Calculated properties

β-InSe [P63/mmc], +1% uniaxial strain along [0001] by LDA → cell volume per atom 28.6 Å^3/atom